First-principles data

According to r2SCAN, a (100) slab of GaNi<sub>3</sub>N in Pm-3m, no. 221 (remark: on the NiGa side of (100), C nearest to Ni, O to Ga) has a dissociative adsorption barrier of gas-phase CO<sub>2</sub> (r2SCAN) of 0.40 eV.